At the r2SCAN with HSE06 band edges level, holmium replacing barium in BBaFO₃Zn (P6̄, hexagonal) (under the most favorable growth conditions for the defect) shows a charge-state +1 formation energy (EF at the VB maximum) of -1.76 eV, a charge-state 0 formation energy (EF at the VB maximum) of 3.52 eV and a charge-state -1 formation energy (EF at the VB maximum) of 7.25 eV.

According to r2SCAN, magnesium replacing hafnium next to tantalum replacing hafnium in monoclinic HfO₂ (remark: the host may rearrange around Mg_Hf–Ta_Hf(+1)) has a binding energy (Mg_Hf⁰ + Ta_Hf¹⁺ → (Mg_Hf–Ta_Hf)¹⁺, isolated defects minus complex) of 0.19 eV.

According to r2SCAN with HSE06 band edges, oxygen replacing antimony in Li₃Sb₂Sm (P3̄m1, trigonal) (under the most favorable growth conditions for the defect) has a defect formation energy E^f for a mid-gap Fermi level of 1.83 eV.

According to HSE06, a vacant thallium site in Se₄Tl₃V (I4̄3m, cubic) (remark: further charges may be stable) has a charge-state transition level (0/1−) referenced to the VBM of 0.24 eV and a charge-state transition level (0/1−) under the CBM of 2.07 eV.

According to r2SCAN, a C₃N₃RuSr₃(0001) slab (P6₃/m, hexagonal) (top layer C3N3RuSr3, then C3N3RuSr3) has a specific surface energy of 0.54 J m⁻².

At the r2SCAN with HSE06 band edges level, the oxygen self-interstitial in Ba₃O₆Y₂ (I4/mmm, tetragonal) (under the most favorable growth conditions for the defect) (remark: further charges may be stable) shows a defect formation energy E^f for a mid-gap Fermi level of -1.07 eV.

At the r2SCAN with HSE06 band edges level, a vacant arsenic site in As₄SiSnZn₂ (I4̄, tetragonal) (remark: further charges may be stable) shows a charge-state transition level (0/1−) referenced to the VBM of 0.88 eV and a charge-state transition level (0/1−) under the CBM of 0.49 eV.

At the r2SCAN with HSE06 band edges level, sulfur replacing phosphorus in BNa₃P₂ (P2₁/c, monoclinic) (4e site (0.0, 0.72, 0.36)) shows an unpaired electron number in the q = +1 state of 0.00, an unpaired electron number in the q = 0 state of 1 and an unpaired electron number in the q = -1 state of 0.00.